Calculated properties

We ran r2SCAN+rVV10 on KCd₄As₃ (10-14) (space group R-3m) (terminated by Cd over Cd and As) and found that its shift of the outer Cd atoms toward the vacuum, relative to the slab midplane is -0.45 Å.

When the (30-1) surface of Fe2InO4 (space group P2/c) (ending in O (out of InO2) over Fe, O (out of InO2), Fe, O, InO (out of InO2), O, Fe, O, InO (out of InO2) and O, from the bulk band edges) is calculated with hybrid DFT (HSE06), the ionisation energy is 4.65 eV.

We ran r2SCAN+rVV10 on Ba₂Ga (space group I4/mmm) and found that its layer strain upon isolation from the bulk is -1.2 %, its centre-to-centre layer separation in the crystal is 7.46 Å and its shortest interlayer contact is 4.79 Å.

We ran r2SCAN with HSE06 band edges on the point defect Nᵢ in Mg₃MoN₄ (space group Pmn2₁) (remark: further charges may be stable) and found that its (0/1-) CTL above the VBM is 2.92 eV, its (0/1-) CTL below the CBM is 1.33 eV, its (1-/3-) CTL above the VBM is 4.22 eV and its (1-/3-) CTL below the CBM is 0.03 eV.

When La₄Pd₃Si (100) (space group Pmm2) (terminated by a half layer of La₂Pd₂ over La₂PdSi) is calculated with DFT (r2SCAN), the avg. surface energy γs is 1.14 J m-2 and the directionally averaged mean tensile surface stress f is 0.7 N/m.

We ran DFT (r2SCAN) on TiSn₂O₄ (space group P4₂/mbc) and found that its nearest-neighbour bond length d(Ti–O) is 1.97 Å and its nearest-neighbour bond length d(Sn–O) is 2.10 Å.

When Ca₃MnN₃ (111) (space group Cmcm) (terminated by Ca over Ca and N, from the bulk band edges) is calculated with hybrid DFT (HSE06), the electron affinity (EA) is 2.17 eV.

When the point defect V_Ga in Lu₅GaS₉ (space group P-1) (in the growth that favours it most) is calculated with r2SCAN with HSE06 band edges (remark: further charges may be stable), the formation energy E_f of the defect with charge +3 for a Fermi level at the top of the valence band is 0.74 eV, the formation energy E_f of the defect with charge +2 for a Fermi level at the top of the valence band is 0.83 eV, the formation energy E_f of the defect with charge +1 for a Fermi level at the top of the valence band is 1.34 eV, the formation energy E_f of the defect with charge 0 for a Fermi level at the top of the valence band is 2.69 eV, the formation energy E_f of the defect with charge -1 for a Fermi level at the top of the valence band is 3.87 eV and the formation energy E_f of the defect with charge -2 for a Fermi level at the top of the valence band is 5.80 eV.

We ran r2SCAN+U on BaMoO₃ (space group P4/mmm) and found that its formation energy from the elements is -2.62 eV/atom. In the lab, BaMoO3 (Pm-3m) shows a formation enthalpy of -289 kcal/mol, or -2.506 eV/atom (298 K).

We ran r2SCAN with HSE06 band edges on the point defect C_N in Zn₂GaPN₄ (space group I-4) and found that its ZPL position for electron capture by a center of charge 0 is 2.35 eV, its lattice reorganization energy λ (e⁻ capture, initial q = 0) is 0.57 eV, its avg. phonon energy (e⁻ capture at q = 0) is 75 meV, its lower limit on the Huang–Rhys factor for electron capture by a center of charge 0 is 7.5, its classical electron capture barrier ΔEb (initial charge 0) is 1.40 eV and its luminescence peak if a centre of charge 0 captures an electron radiatively is 1.78 eV.

We ran DFT (r2SCAN) on Mn₃Ge₅ (103) (space group P-4n2) (terminated by Ge over Ge and Ge) and found that its WF is 4.72 eV.

When Ta_Hf-Si_Hf in ferroelectric orthorhombic hafnium oxide is calculated with PBE0 (remark: some electrons of Si_Hf–Ta_Hf(-4) may be the host's own; the host may rearrange around Si_Hf–Ta_Hf(-4)), the pair binding energy (> 0 is attractive) for Si_Hf²⁻ + Ta_Hf²⁻ → (Si_Hf-Ta_Hf)⁴⁻ is -0.06 eV.

We ran r2SCAN with HSE06 band edges on the point defect F_O in CaZrGeO₅ (space group P-1) (site 2i at 0.28 0.37 0.6, in the growth that favours it most) and found that its defect formation energy with EF halfway between the VBM and CBM is 0.77 eV.

When P diffusing interstitially in ZnO (zinc oxide) (wurtzite, triply positive) is calculated with hybrid DFT (HSE06) (remark: In r2SCAN a form with the displaced host atom further from the guest, or the host further rearranged, lies up to 0.3 eV below the lowest compact form; At the lowest form or the saddle a carrier is only weakly bound, and spreads over much of the supercell; this method missed its lab check), the energy barrier for diffusion within the (0 0 1) plane is 1.37 eV.

We ran hybrid DFT (HSE06) on La₂(C₃H₂O₆)₃·6H₂O (space group R32) and found that its calculated energy band gap of an isolated layer is 5.89 eV.

When N on O's site in Ca2Zr3O8 (space group C2/m) (site 4i at 0.1 0 0.41, in the growth that favours it most) is calculated with r2SCAN with HSE06 band edges, the defect formation energy with EF halfway between the VBM and CBM is 1.56 eV.

When ScRhGe (101) (space group Pnma) (terminated by Ge over Sc) is calculated with DFT (r2SCAN), the tensile surface stress τ averaged over in-plane directions is 0.3 N/m.

When a random alloy of Ca0.492La0.508 (space group Fm-3m) is calculated with DFT (r2SCAN), the V/N is 40.0 Å³ per atom.

We ran DFT (r2SCAN) on the (010) surface plane of ScTaO₄ (scandium tantalate) (space group Pnc2) (terminated by O over O and ScTa) and found that its calculated band gap at the surface is 3.73 eV.

When a random mixed crystal of BaSrIn₂O₅ (space group Ima2) is calculated with hybrid DFT (HSE06), the calculated Eg^SOC is 2.27 eV, the calculated Eg^dir is 2.27 eV and the calculated band gap bowing parameter is -0.12 eV.

When Pt₃B₂ (01-12) (space group R-3c) (terminated by Pt over B) is calculated with DFT (r2SCAN), the surface energy σ is 1.41 J m-2.

We ran DFT (r2SCAN) on As as a dilute alloying solute in C49 hafnium digermanide (remark: it replaces Ge) and found that its solution energy at the solubility limit is 0.90 eV and its solute misfit volume is 2.1 Å³ per solute atom.

We ran r2SCAN+rVV10 with HSE06 band edges on the point defect S_Sb in stibnite antimony trisulfide (site 4c at 0.03 0.25 0.17) (remark: further charges may be stable) and found that its (1+/1-) CTL above the VBM is 0.58 eV and its (1+/1-) CTL below the CBM is 1.24 eV.

When the (100) surface of LaMg2Ni (space group Cmcm) (ending in LaMg2Ni over LaMg2Ni) is calculated with DFT (r2SCAN), the tensile surface stress τ averaged over in-plane directions is 0.7 N/m.

We ran DFT (r2SCAN) on As as a dilute alloying solute in ZrIn₃ (space group I4/mmm) (remark: it replaces In; with a chemical potential of -0.13 eV for the replaced atom) and found that its enthalpy of dissolution of the solute from its elemental form is -0.64 eV.

When Mn2Al3 (space group P4132) is calculated with DFT (r2SCAN), the formation energy from the elements is -0.20 eV/atom. As measured, Mn2Al3 (phase not stated) has a formation enthalpy of -15.3 kcal/mol (298 K).

We ran DFT (r2SCAN) on Zn_Sn-Zn_Sn in tetragonal rutile tin dioxide (remark: the host may rearrange around Zn_Sn–Zn_Sn(0)) and found that its pair binding energy (> 0 is attractive) for Zn_Sn⁰ + Zn_Sn⁰ → (Zn_Sn-Zn_Sn)⁰ is 0.91 eV.

When Si_La-Si_La in hexagonal lanthanum oxide (space group P-3m1) is calculated with hybrid DFT (HSE06) (remark: the host may rearrange around Si_La–Si_La(-2)), the metastable (1-/2-) CTL above the VBM is 3.50 eV and the metastable (1-/2-) CTL below the CBM is 1.80 eV.

We ran DFT (r2SCAN) on the (111) surface plane of AlNbO₄ (aluminum niobate) (space group P2/c) (terminated by O over O and O, from the bulk band edges) and found that its ionisation energy is 7.66 eV.

When the (010) surface of alpha-Mg2P2O7 (space group P21/c) (ending in Mg over Mg and 2 O) is calculated with DFT (r2SCAN), the shift of the outer Mg atoms toward the vacuum, relative to the slab midplane is -0.31 Å.

When F_O-F_O in sinoite (disilicon dinitride oxide) is calculated with hybrid DFT (HSE06) (remark: the host may rearrange around F_O(0)), the pair binding energy (> 0 is attractive) for neutral defects is 1.96 eV.

We ran hybrid DFT (HSE06) on Ti on Nb's site in fergusonite LuNbO4 (space group C2/c) (remark: further charges may be stable) and found that its (1+/1-) CTL above the VBM is 0.96 eV and its (1+/1-) CTL below the CBM is 4.27 eV.